* Fe3Al2Si in P-3m1, Zn substituting for Si, 1 in 9: r²SCAN (remark: doubtful) lattice parameter a 4.007 angstrom, c-axis length 4.916 angstrom, mean dopant-site bond length (CN = 8) 2.537 angstrom, relative change in mean atomic volume 3.456 %
* BaCo₂Ge₂ in I4/mmm, No. 139, substitutional Zn on the Co site, 10% Zn: r²SCAN lattice parameter a 4.022 angstrom, c-axis length 12.29 angstrom, mean dopant-site bond length (CN = 4) 2.432 angstrom, relative change in mean atomic volume 1.600 %
* MoRu₄Co in P6̄m2, No. 187: r²SCAN lattice parameter a 2.707 angstrom, c-axis length 12.75 angstrom, density 11.48 g/cm^3, average distance from each atom to its closest neighbor 2.606 angstrom, closest atom–atom distance 2.559 angstrom
* Ba₂MgGa₃Al₄ in P4̄m2, No. 115: r²SCAN lattice parameter a 4.547 angstrom, c-axis length 11.36 angstrom
* TiTaW in P3m1, Hf substituting for Ta, 1 in 9: r²SCAN lattice parameter a 4.538 angstrom, c-axis length 2.845 angstrom, mean dopant-site bond length (CN = 14) 3.009 angstrom, relative change in mean atomic volume 0.712 %
* Cu2GaAlO4 in P-3m1: r²SCAN lattice parameter a 2.908 angstrom, c-axis length 11.40 angstrom
* monoclinic wolframite ScNbO₄, substitutional Mo on the Nb site, 1 in 4: r²SCAN lattice parameter a 4.818 angstrom, cell parameter along the b axis 5.669 angstrom, c-axis length 5.097 angstrom, mean dopant-site bond length (CN = 6) 1.985 angstrom, relative change in mean atomic volume -0.339 %
* Mn₂N in P3̄1m, No. 162: r²SCAN lattice parameter a 4.865 angstrom, c-axis length 4.369 angstrom